Computed values

| Compound | Space group | Case | Theory | Remark | Result |
|---|---|---|---|---|---|
| orthorhombic LaAlO3 | Imma | (110) face, terminated by a half layer of LaO3, with Al beneath | r2SCAN | - | specific surface energy 1.81 J/m^2 |
| monoclinic HfO2 | P21/c | Si on Hf's site next to interstitial N | r2SCAN | N_i can rearrange into a lower defect | Eb (energy released on pairing) for (Si_{Hf}–N_{i})⁺³ formed from Si_{Hf}⁰ + N_{i}⁺³ 2.31 eV; Eb (energy released on pairing) for (Si_{Hf}–N_{i})⁺² formed from Si_{Hf}⁰ + N_{i}⁺² 1.83 eV; Eb (energy released on pairing) for (Si_{Hf}–N_{i})⁺¹ formed from Si_{Hf}⁰ + N_{i}⁺¹ 1.52 eV; Eb (energy released on pairing) for (Si_{Hf}–N_{i})⁻¹ formed from Si_{Hf}⁰ + N_{i}⁻¹ 1.38 eV |
| anatase TiO2 | I41/amd | calcium diffusing interstitially, q = +2 | HSE06 | - | migration barrier in all three dimensions 0.81 eV |
| cubic perovskite RbCdF3 | - | (100) face, terminated by a half layer of RbF, with CdF2 beneath, from the bulk band edges | HSE06 | - | ionisation energy 7.25 eV |